Calculated properties

formula, method, net magnetization [μB per atom]
β-O, rVV10, 1.00